Computed values

[r2SCAN ΔSCF on r2SCAN+rVV10 geometries] aminated monoclinic HfO2(001) (bridging NH2: 3.8 nm⁻², bridging OH: 3.8 nm⁻²), surface Hf atom (bonded to 5 O and N, and to C of the adsorbate; 1.3 Å below the adsorbate-free surface's top heavy atom) beside intact adsorbed CO, adsorbate coverage of 0.95 per nm² (remark: its lab check passed, but had no case like this; the surface is metastable, as it has a lower form; its calibration, in a metal, may not carry over; less sure for a transition metal in a compound): Hf 4f7/2 binding energy (referenced to the vacuum level of the adsorbate-free surface, calibrated to one measured line) = 20.63 eV